{"compound": "fluorite-type nickel disilicide", "system": "-0.75% uniaxial strain along [001]", "method": "GFN1-xTB (tight binding)", "energy relative to the unstrained cell [meV/atom]": 0.060, "uniaxial stress, positive in tension [GPa]": -0.099}
{"compound": "zinc-blende CdS", "space_group": "F-43m", "system": "+3.6% uniaxial strain along [111], other dimensions held", "method": "DFT (PBEsol)", "energy relative to the unstrained cell [meV/atom]": 8.617, "uniaxial stress, positive in tension [GPa]": 3.378}